Ge<sub>2</sub>SbSeBr<sub>2</sub> (P-3m1) by HSE06+D3 → formation enthalpy -0.29 eV atom⁻¹
CsMnCrI<sub>6</sub> (C2) by r²SCAN+U → formation enthalpy -0.81 eV atom⁻¹
K<sub>2</sub>SnO<sub>2</sub> (Pbcn) by r²SCAN+rVV10 → formation enthalpy -1.58 eV atom⁻¹
BeGeN<sub>2</sub> (Pna2<sub>1</sub>) by r²SCAN → formation enthalpy -0.76 eV atom⁻¹
RuBe<sub>3</sub> (P6<sub>3</sub>/mmc) by r²SCAN → formation enthalpy -0.33 eV atom⁻¹
Ac2CoFeO6 (C2/m) by r²SCAN+U → formation enthalpy -2.71 eV atom⁻¹
GaAlCl4 (P4/n) by r²SCAN+D4 → formation enthalpy -1.49 eV atom⁻¹
BaMg<sub>4</sub>SiSb<sub>2</sub> (R-3m) by r²SCAN → formation enthalpy -0.66 eV atom⁻¹
YbBeSi (P4/nmm) by BEEF-vdW → formation enthalpy -0.35 eV atom⁻¹
NaNbWB<sub>6</sub> (R3m) by r²SCAN → formation enthalpy -0.38 eV atom⁻¹
Rb<sub>2</sub>Se (rubidium selenide) (Pnma) by r²SCAN → formation enthalpy -1.25 eV atom⁻¹
ZrNiAl-type LaPdSn by r²SCAN → formation enthalpy -0.98 eV atom⁻¹
B6Bi (Pm-3m) by r²SCAN → formation enthalpy 0.37 eV atom⁻¹
NaHoTi<sub>2</sub>O<sub>6</sub> (Pmn2<sub>1</sub>) by r²SCAN → formation enthalpy -3.34 eV atom⁻¹
Mg<sub>2</sub>ZnBN<sub>3</sub> (P-6m2) by r²SCAN+rVV10 → formation enthalpy -0.89 eV atom⁻¹
Hg<sub>2</sub>AuSbF<sub>6</sub> (P312) by r²SCAN+rVV10 → formation enthalpy -1.79 eV atom⁻¹
CdSnSBr2 (Cmcm) by r²SCAN+rVV10 → formation enthalpy -0.84 eV atom⁻¹
IrPt<sub>2</sub>B<sub>3</sub> (C2/m) by r²SCAN → formation enthalpy -0.16 eV atom⁻¹
NaCa2ScO4 (Cm) by r²SCAN+rVV10 → formation enthalpy -3.19 eV atom⁻¹
LaScS<sub>2</sub> (R-3m) by r²SCAN → formation enthalpy -2.23 eV atom⁻¹
ZnTcSc2 (#123) by r²SCAN → formation enthalpy -0.33 eV atom⁻¹
CaBe<sub>3</sub>O<sub>4</sub> (P-62c) by r²SCAN → formation enthalpy -2.96 eV atom⁻¹
Sc<sub>3</sub>Si<sub>3</sub>H<sub>2</sub> (Cmcm) by GGA-PBEsol → formation enthalpy -0.75 eV atom⁻¹
ZnGa2ZrN4 (R3m) by GGA-PBEsol → formation enthalpy -0.79 eV atom⁻¹